* a-Hf0.5Zr0.5O2/a-SiO2 interface with a nearby oxygen vacancy, 0.3 Å deep in a-Hf0.5Zr0.5O2, measured from interface 1: r2SCAN meta-GGA (remark: one site in one model; a metastable level in HSE06; a lower structure may be missing; the same calculation in HSE06 missed its lab check) Fermi level above the amorphous Hf0.5Zr0.5O2 VBM at which charge states +2 and +1 have equal formation energy 3.22 eV